Simulation summary

| Formula | Space group | System | Functional | Remark | Result |
|---|---|---|---|---|---|
| Hf6TiC7 | R-3m, No. 166 | neutral H_i, 42 atoms per supercell | PBEsol | doubtful: it relaxed to a cell whose proportions differ from the given one's by over 8% | electronic DOS in a window of about ±0.4 eV centered on the Fermi energy 0.160 states/eV per atom |
| ZnSnPSb | Cc | Se substituting for P, 1 in 8 | r²SCAN | - | a-axis lattice constant 8.499 angstrom; unit-cell edge length b 8.515 angstrom; c 7.381 angstrom; average of the 4 shortest interatomic distances from the doping site 2.648 angstrom; volumetric strain based on volume per atom 1.766 % |
| NaAg3ZrS4 | P-43m, No. 215 | - | MACE-MPA-0 (machine-learned potential) | - | K0 32 GPa |
| Co2AgAl3 | P4/mmm, No. 123 | (110) face, 6.0 Å thick | LDA | - | electronic DOS in a window of about ±0.2 eV centered on the Fermi energy 0.777 states/eV per atom |
| VNiGa | I4mm, No. 107 | (110) face, 7.5 Å thick | LDA | - | electronic DOS in a window of about ±0.2 eV centered on the Fermi energy 0.972 states/eV per atom |
| LaZrNi2Ge2 | P-3m1 | - | r²SCAN | - | a-axis lattice constant 4.188 angstrom; c 7.260 angstrom |
| Sr2Au4InGa3 | P-4m2, No. 115 | neutral Va_Sr, 30 atoms per supercell | vdW-DF-cx | - | electronic DOS in a window of about ±0.4 eV centered on the Fermi energy 0.448 states/eV per atom |
| LaGaSbBi | C2221 | - | r²SCAN | - | atomic volume 29 A^3/atom |
| Sc2NiIn | P4/mmm, No. 123 | - | r²SCAN | - | electronic DOS in a window of about ±0.2 eV centered on the Fermi energy 0.578 states/eV per atom; avg. Fermi velocity vF 4.612 10⁵ m/s |
| Mg5Ta4 | I4/mmm | - | EAM (force field) | doubtful: it relaxed to a cell whose proportions differ from the given one's by over 8% | atomic volume 21 A^3/atom |
| Mg3MnO4 | Pmmm, No. 47 | - | TASK | - | highest spin moment of any atom 4.550 μB |
| Lu4Co2Sn5 | C2/m, No. 12 | - | r²SCAN | - | atomic volume 22 A^3/atom |
| GaAl3B4N8 | Cm, No. 8 | P_N (site 3 of 8), site fraction 1/16 | r²SCAN | - | energy of substitution 7.4 eV |
| GaAl2Te3 | C2/m | - | HISS | - | theoretical lowest direct bandgap 2.369 eV |
| Au2In | Cmc2_1, No. 36 | (100) face, 6.6 Å thick | r²SCAN | doubtful: it includes the strain energy of another functional's geometry | surface energy γ 0.8 J/m² |
| Sc4AuGa3 | P4/mmm, No. 123 | neutral Sc_Ga (site 1 of 2), 32 atoms per supercell | r²SCAN | - | average outward displacement of the defect's nearest neighbors 0.111 angstrom; maximum atomic displacement in the host lattice 0.218 angstrom |
| In4Al3PAs6 | R3m, No. 160 | neutral In_i, 42 atoms per supercell | r²SCAN | - | maximum atomic displacement in the host lattice 1.575 angstrom |
| In8Si3GeO4 | C2, No. 5 | - | r²SCAN | - | excess enthalpy over a mechanical mixture of I-42d In2GeO and I-42d In2SiO 0.416 meV atom⁻¹ |
| Ti5Te4 | I4/m, No. 87 | S_Te, site fraction 1/12 | HSE06 | doubtful: it includes the strain energy of another functional's geometry | energy of substitution -1.1 eV |
| SrPuO4 | R-3m | S substituting for O (4-fold site), 1 in 16 | PBEsol | - | cell spin magnetic moment 8 μB; highest spin moment of any atom 2.057 μB |
| Pt8PdCu2 | P-1, No. 2 | neutral B_i, 33 atoms per supercell | r²SCAN | - | maximum atomic displacement in the host lattice 0.141 angstrom |
| CuSnSb2 | I-42d, No. 122 | (110) face, 10.9 Å thick | r2SCAN+SOC | - | surface energy γ 0.6 J/m² |
| Sc2Zn2Al | P4/mbm | (100) surface, 6.7 Å film | r²SCAN | - | surface energy γ 1.5 J/m² |
| ordered In0.5Ga0.5Sn | P4/mmm, No. 123 | Cd_Ga, site fraction 1/8 | MS1 | doubtful: the cells may differ in a second way, such as a distortion that only some of them made, so their differences needn't come from the stated change | electronic DOS in a window of about ±0.4 eV centered on the Fermi energy 0.454 states/eV per atom |
| CaZr5N6 | C2/m, No. 12 | - | r²SCAN | - | theoretical band gap Eg 0.0 eV |
| ZrOsAs | P31m, No. 157 | Al_As (next to 6 Os and 3 Zr), site fraction 1/9 | HSE03 | doubtful: the cells may differ in a second way, such as a distortion that only some of them made, so their differences needn't come from the stated change | electronic DOS in a window of about ±0.4 eV centered on the Fermi energy 0.360 states/eV per atom |
| RhPt2Pd8 | C2/m, No. 12 | - | SOGGA | - | theoretical band gap Eg 0.0 eV |
| Sn2SiGeO8 | I-4m2, No. 119 | - | PBEsol | - | K0 197 GPa |
| ordered WSe0.5Te1.5 | P-3m1, No. 164 | P_Se, site fraction 1/8 | LDA | doubtful: it includes the strain energy of another functional's geometry | energy of substitution 1.0 eV |
| HfSnS4 | C2/c, No. 15 | - | HSE06+D3 | - | theoretical lowest direct bandgap 1.937 eV; mh* (harmonic average over directions) 0.962 m_0 |
| double perovskite Sc2MnNiO6 | - | (010) face, 5.3 Å thick | PBEsol+DMFT | not the ground state | largest screened d-shell local moment in the paramagnetic phase 2.892 μB; max. d-shell μ_inst 3.100 μB |
| Ti8Ru5Ir | P1, No. 1 | - | PET-OMat-S (machine-learned potential) | - | ΔEf -0.7 eV/atom |